{"formula": "O substituting for N at the (10-11) twin boundary in WC-type TaN", "case": "substituting on the most compressed N site, one solute atom per 0.90 nm²", "xc": "r²SCAN", "remark": "not checked against measurements", "E_seg vs. substitutional solute in bulk TaN (E_seg < 0: segregation favored) [eV]": -0.13}
{"formula": "gaseous Si(tBu)F2", "case": "name: (tert-butyl)difluorosilicon", "xc": "binary-encounter-Bethe (BEB) theory on G0W0 levels//ωB97X-D3(BJ)", "remark": "not checked against measurements", "total electron impact ionisation cross-section at 10 eV [Å²]": 0.119, "total electron impact ionisation cross-section at 12 eV [Å²]": 0.361, "total electron impact ionisation cross-section at 15 eV [Å²]": 1.47, "total electron impact ionisation cross-section at 20 eV [Å²]": 4.74, "total electron impact ionisation cross-section at 30 eV [Å²]": 10.1, "total electron impact ionisation cross-section at 50 eV [Å²]": 14.8}
{"formula": "CH₂C(O)CHCCH* → CH₂CCHCCH* + O* on Al-precovered Al/Ir-terminated IrAl(110) (11.7 Al/nm²)", "case": "1.02 nm² cell", "xc": "r2SCAN+rVV10//rev-vdW-DF2", "remark": "the same calculation in rev-vdW-DF2 missed its lab check on clean surfaces' barriers; the surface itself rearranges", "ETS − EIS, with the adsorbed reactant as initial state [eV]": 1.45}
{"formula": "the reaction AlI2* + CuI* → AlI3* + Cu* on Al/Cu-terminated θ-CuAl2(101)", "xc": "r2SCAN+rVV10//rev-vdW-DF2", "remark": "this method puts whole depositions too far uphill", "ΔE of reaction with adsorbates at infinite separation [eV]": 0.05}